Simulation summary

| Compound | Symmetry | System | expt. | Method | Remark | Result |
|---|---|---|---|---|---|---|
| ZrO2 | P42/nmc | P substituting for O, 12.5% P | - | r2SCAN meta-GGA | - | lattice constant c 5.539 Å; mean distance from the doped site to its 2 nearest neighbours 2.680 Å; change in volume per atom 13.24 % |
| beta-indium monoselenide | P6<sub>3</sub>/mmc | substitutional Pb impurity at the In site, 25% Pb | - | PBE+D3(BJ) | doubtful | lattice constant c 16.54 Å; mean distance from the doped site to its 4 nearest neighbours 2.965 Å; change in volume per atom -1.382 % |
| LaScO<sub>3</sub> (lanthanum scandate) | P3m1 | - | LaScO3 (perovskite, Pnma): density = 5.786 g/cm³ (from unit-cell volume) | DFT (PBEsol) | - | lattice constant c 5.779 Å; density 5.682 g/cm³; mean distance from Sc to its 4 nearest neighbours 2.098 Å |
| SnCSi<sub>6</sub> | P-42m | substitutional In impurity at the Si site (next to 4 Si), 8.33% In | - | DFT (PBE) | - | lattice constant c 5.334 Å; mean distance from the doped site to its 4 nearest neighbours 2.558 Å; change in volume per atom 3.706 % |
| MgAl<sub>2</sub>H<sub>8</sub> (magnesium alanate) | P-3m1 | - | a = 5.195, c = 5.854 Å (trigonal) | r²SCAN+D3(BJ) | doubtful | lattice constant c 5.711 Å |
| Cs5Rb6NaO12 | Pmm2 | - | - | r2SCAN meta-GGA | doubtful | lattice constant c 21.89 Å |
| alpha-quartz germanium dioxide | - | substitutional N impurity at the O site, 16.7% N | - | DFT (PBEsol) | - | lattice constant c 5.688 Å |
| Au2O3 | Fdd2 | N substituting for O (2-fold site), 16.7% N | - | DFT (PBE) | - | lattice constant c 4.056 Å; change in volume per atom 1.475 % |